DFT results

Q: What does HSE06 give for rhombohedral Y2ScGaN4(11-20) surface (space group R3m) (8.2 Å film)?
A: The ionization energy is 3.54 eV.

Q: What does PBE+D3(BJ) give for a sheet of BiAsSe2Te (space group R3m) (2 layers) (remark: doubtful)?
A: The ionization energy is 5.46 eV.

Task: estimate the HSE06 result for a slab cut parallel to the (001) plane of Sc2InN3 (about 10 Å thick ({110} on the underlying cubic axes), with Al for the outermost Sc).
Answer: electron affinity 4.49 eV

Q: What does PET-OMat-S (machine-learned potential) give for Si4Ge3C (space group P-43m)?
A: The shear modulus (Hill average) is 50.61 GPa, the Young's modulus (Hill average) is 128.1 GPa, the energy of mixing from SiGe and SiC in the F-43m structure is 251.9 meV/atom, the Poisson's ratio (Hill average) is 0.266, the Vickers hardness (empirical estimate) is 7.642 GPa and the longitudinal speed of sound in a polycrystal is 6.415 km/s.

Q: What does r2SCAN give for the (100) surface of Ni2GeSi (space group P21) (4.5 Å film)?
A: The work function is 4.66 eV.

Task: estimate the PBEsol result for orthorhombic Sr2AuC (space group Cmcm).
Answer: energy of formation 0.23 eV/atom

Task: estimate the PET-OMat-S (machine-learned potential) result for orthorhombic CoAuSi2(100) surface (space group Pmn21) (3.5 Å film).
Answer: surface energy 1.04 J/m2

Q: What does LDA give for a two-dimensional crystal of 1T-TaS2 (4 layers)?
A: The density of states within about 0.2 eV of the Fermi level is 0.486 states/eV per atom.

Q: What does PET-MAD-S 1.6 (machine-learned potential) give for cubic LaAu(110) surface (space group Pm-3m) (10.5 Å film)?
A: The surface energy is 0.77 J/m2.

Q: What does PBEsol give for orthorhombic In5Sb4Bi(100) surface (space group Imm2) (4.7 Å film)?
A: The electron affinity is 3.75 eV.

Q: What does PBEsol give for tetragonal AgCu2AuSn2(100) surface (space group I4mm) (6.2 Å film)?
A: The mean distance to the nearest neighbour is 2.633 Å, the distance between the film's outermost nuclei is 4.149 Å and the shortest distance between two atoms is 2.575 Å.

Q: What does PET-OMat-S (machine-learned potential) give for Se_Sb in trigonal In3P2Sb (space group P3m1) (1 in 4)?
A: The substitution energy is -0.97 eV.

Task: estimate the PBEsol result for rhombohedral MgSnO3 (space group R32).
Answer: lattice constant a 5.256 Å, lattice constant c 14.19 Å, density 5.607 g/cm³, mean distance to the nearest neighbour 2.046 Å and mean distance from Mg to its 6 nearest neighbours 2.119 Å

Task: estimate the HSE06@PBE result for a two-dimensional crystal of monoclinic BiSbTe3 (space group P2/m) (2 layers).
Answer: calculated band gap 0.70 eV

Task: estimate the rVV10 result for a neutral C vacancy (site 1 of 2) in graphite (C) (space group P63/mmc) (under +3% of biaxial strain in the (0001) plane, 48-atom cell, from the pure elements) (remark: doubtful: the cell's symmetry or starting geometry may have kept it from a lower structure).
Answer: defect formation energy 7.83 eV

Q: What does PBEsol give for rutile HfO2(100) surface (9.6 Å film)?
A: The surface energy is 1.41 J/m2.

Task: estimate the PBEsol result for orthorhombic AuCuAl4(110) surface (space group Cmme) (8.8 Å film).
Answer: work function 4.43 eV

Q: What does PBE give for the (100) surface of KMnP (space group P4/nmm) (3.8 Å film) (remark: not the ground state)?
A: The density of states within about 0.2 eV of the Fermi level is 0.569 states/eV per atom, the spin polarisation near the Fermi level is -25.34 % and the largest spin moment on one atom is 2.990 μB.

Q: What does PBE give for monoclinic Ti2GaSeS2(100) surface (space group C2) (10.6 Å film)?
A: The calculated band gap is 0.00 eV.

Q: What does PBEsol give for neutral V_O (next to 3 Al and 1 Sc) in monoclinic ScAl3O6 (space group Cm) (30-atom cell)?
A: The mean outward shift of the defect site's first shell of neighbours is -0.077 Å and the largest shift of a host atom is 0.258 Å.

Task: estimate the PBEsol result for neutral C_i in rhombohedral Hf2CO (space group R-3m) (28-atom cell).
Answer: largest shift of a host atom 1.995 Å

Task: estimate the PBE result for trigonal In2BAs3(11-20) surface (space group P3m1) (6.1 Å film).
Answer: surface energy 0.13 J/m2

Q: What does mBJ give for Mg3ZnSi2O8 (space group P-3m1) (remark: doubtful)?
A: The hole mass (harmonic mean over directions) is 2.202 m_e.

Task: estimate the HSE06@PBE result for a two-dimensional crystal of monoclinic ZrSeS2 (space group Pm) (1 layer).
Answer: calculated smallest direct gap 1.866 eV

Q: What does PBEsol give for Zn_Cu in tetragonal SrCu2As2 (space group I4/mmm) (1 in 10)?
A: The density of states within about 0.4 eV of the Fermi level is 0.377 states/eV per atom.

Task: estimate the PBE result for Mg_Pb in hexagonal Ti3Pb (space group P63/mmc) (under +1.2% of biaxial strain in the (0001) plane, 25% Mg).
Answer: density of states within about 0.4 eV of the Fermi level 1.242 states/eV per atom

Q: What does LDA give for Ga_Mg in trigonal MgHg2STe2 (space group P3m1) (1 in 4) (remark: doubtful: it includes the strain energy of another functional's geometry)?
A: The substitution energy is 1.20 eV.

Task: estimate the BLYP result for Mn substituting for Sc (site 3 of 3) in YScN2 (space group P3m1) (1 in 9) (remark: doubtful: the moment doesn't fit the electron count, so bands are partly filled on this k-mesh).
Answer: net spin moment of the cell 2.375 μB and largest spin moment on one atom 2.501 μB

Task: estimate the PET-OMat-S (machine-learned potential) result for monoclinic MgAg2(110) surface (space group C2/m) (5.9 Å film).
Answer: surface energy 0.81 J/m2

Q: What does PBEsol give for neutral O_i in hexagonal CsYO2 (space group P63/mmc) (32-atom cell)?
A: The largest shift of a host atom is 0.927 Å.

Q: What does r²SCAN+SOC give for orthorhombic TaNbP2(010) surface (space group Imm2) (5.0 Å film) (remark: doubtful: it includes the strain energy of another functional's geometry)?
A: The surface energy is 2.88 J/m2.

Task: estimate the r2SCAN result for neutral As_P (site 3 of 5) in a sheet of Ge5SiAsP5 (36-atom cell) (remark: doubtful).
Answer: ionization energy 5.92 eV